r2SCAN meta-GGA run on HgGa2Po4 (101) surface (space group I-42m, tetragonal), 5.5 Å thick finished: surface energy = 0.33 J/m²
HSE06 hybrid DFT run on Rb2MgZn2Se4 (010) surface (space group C2/m, monoclinic), 8.0 Å thick finished: surface energy = 0.42 J/m²